ordered VS1.5Se0.5 (space group No. 187), in the Mo2S3Se lattice / PBE+D3(BJ) / average nearest-neighbor distance ⟨d_NN⟩: 2.368 angstrom / ⟨d_NN⟩ (V site, 6-fold coordination): 2.382 angstrom
LiAgTa2O6 (space group R3), -3% biaxial strain in the (0001) plane, other dimensions held / PBE / average nearest-neighbor distance ⟨d_NN⟩: 1.985 angstrom / d_min(Ta–first shell): 1.937 angstrom / maximum first-shell bond length around tantalum: 2.045 angstrom
NiO (space group F-43m), on the lattice of ZnO / PBEsol / average nearest-neighbor distance ⟨d_NN⟩: 1.974 angstrom / ⟨d_NN⟩ (Ni site, 4-fold coordination): 1.974 angstrom
MgRuO3 (space group No. 148), in the MgFeO3 lattice / PBEsol / average nearest-neighbor distance ⟨d_NN⟩: 1.927 angstrom / ⟨d_NN⟩ (Ru site, 6-fold coordination): 1.965 angstrom
wurtzite InSb (space group P63mc), +3.6% uniaxial strain along [11-20], other dimensions held / PBE / average nearest-neighbor distance ⟨d_NN⟩: 2.894 angstrom / d_min(In–first shell): 2.894 angstrom / maximum first-shell bond length around indium: 2.919 angstrom
arsenopyrite FeAsS, -3% biaxial strain parallel to (100), zero out-of-plane strain / LDA / average nearest-neighbor distance ⟨d_NN⟩: 2.159 angstrom / d_min(As–first shell): 2.272 angstrom / maximum first-shell bond length around arsenic: 2.344 angstrom
Mo3Ga (space group No. 223), in the V3Ga lattice / PBE / average nearest-neighbor distance ⟨d_NN⟩: 2.464 angstrom / ⟨d_NN⟩ (Mo site, 14-fold coordination): 2.782 angstrom
BaTiO3 (space group No. 194), in the BaCoO3 lattice / PBEsol / average nearest-neighbor distance ⟨d_NN⟩: 2.108 angstrom / ⟨d_NN⟩ (Ti site, 6-fold coordination): 1.931 angstrom
Ca2SnTeO6 (space group No. 12), +1.5% biaxial strain parallel to (001), zero out-of-plane strain / PBE / average nearest-neighbor distance ⟨d_NN⟩: 2.177 angstrom / d_min(Sn–first shell): 2.115 angstrom / maximum first-shell bond length around tin: 2.150 angstrom
TaMo3Se8 (space group No. 44), +1% biaxial strain parallel to (010), zero out-of-plane strain / PBE+D3(BJ) / average nearest-neighbor distance ⟨d_NN⟩: 2.547 angstrom / d_min(Ta–first shell): 2.572 angstrom / maximum first-shell bond length around tantalum: 2.575 angstrom
Ru2Si5 (space group No. 123), in the Fe2Si5 lattice / PBE / average nearest-neighbor distance ⟨d_NN⟩: 2.298 angstrom / average first-shell bond length around the Ru site: 2.477 angstrom
Hf2ZrTiS8 (space group P2/m), +2.25% shear strain between [010] and [001] / PBE+D3(BJ) / average nearest-neighbor distance ⟨d_NN⟩: 2.497 angstrom / d_min(S–first shell): 2.447 angstrom / maximum first-shell bond length around sulfur: 2.544 angstrom
Ga3AlAs4 (space group I-42m), +1.5% biaxial strain in the (100) plane, other dimensions held / r²SCAN / average nearest-neighbor distance ⟨d_NN⟩: 2.478 angstrom / d_min(As–first shell): 2.477 angstrom / maximum first-shell bond length around arsenic: 2.481 angstrom
tetradymite-type Sb2SeTe2 (space group R-3m), +0.75% shear strain between [11-20] and [0001] / PBE+D3(BJ) / average nearest-neighbor distance ⟨d_NN⟩: 2.984 angstrom / d_min(Te–first shell): 2.983 angstrom / maximum first-shell bond length around tellurium: 2.987 angstrom
Au3CuSn4 (space group No. 12), +2% biaxial strain parallel to (001), zero out-of-plane strain / r²SCAN / average nearest-neighbor distance ⟨d_NN⟩: 2.762 angstrom / d_min(Au–first shell): 2.645 angstrom / maximum first-shell bond length around gold: 2.977 angstrom
Na2CuP (space group No. 63), +2.4% strain along the [100] axis, no transverse cell relaxation / PBEsol / average nearest-neighbor distance ⟨d_NN⟩: 2.610 angstrom / d_min(Na–first shell): 3.002 angstrom / maximum first-shell bond length around sodium: 3.324 angstrom
ordered Hf0.5Zr0.5GeO4 (space group No. 115), in the HfZrTi2O8 lattice / PBEsol / average nearest-neighbor distance ⟨d_NN⟩: 1.943 angstrom / ⟨d_NN⟩ (Ge site, 6-fold coordination): 1.947 angstrom
HfMoPb2S4 (space group No. 187), +4.5% strain along the [1-100] axis, no transverse cell relaxation / rev-vdW-DF2 / average nearest-neighbor distance ⟨d_NN⟩: 2.584 angstrom / d_min(Hf–first shell): 2.545 angstrom / maximum first-shell bond length around hafnium: 2.565 angstrom
TaNbN2 (space group P-3m1), +2.4% biaxial strain in the (0001) plane, other dimensions held / PBE / average nearest-neighbor distance ⟨d_NN⟩: 2.242 angstrom / d_min(Nb–first shell): 2.243 angstrom / maximum first-shell bond length around niobium: 2.259 angstrom
LaScSi (space group I4/mmm), on the lattice of LaScGe / PBEsol / average nearest-neighbor distance ⟨d_NN⟩: 2.973 angstrom / ⟨d_NN⟩ (Si site, 9-fold coordination): 3.056 angstrom
AlNb (space group No. 123), in the AlMn lattice / PBE / average nearest-neighbor distance ⟨d_NN⟩: 2.615 angstrom / ⟨d_NN⟩ (Nb site, 12-fold coordination): 2.660 angstrom
WVC2 (space group No. 25), strained +3.6% in shear between [001] and [100] / r²SCAN / average nearest-neighbor distance ⟨d_NN⟩: 2.115 angstrom / d_min(W–first shell): 2.139 angstrom / maximum first-shell bond length around tungsten: 2.196 angstrom
Zr4InAlC2 (space group P-6m2), on the lattice of Zr4CdAlC2 / PBE / average nearest-neighbor distance ⟨d_NN⟩: 2.507 angstrom / ⟨d_NN⟩ (In site, 12-fold coordination): 3.272 angstrom
GeSe2, two-dimensional crystal / PBE / average nearest-neighbor distance ⟨d_NN⟩: 2.409 angstrom / thickness excluding van der Waals radii: 3.069 angstrom / lattice parameter a: 3.713 angstrom / ⟨d_NN⟩ (Se site, 2-fold coordination): 2.409 angstrom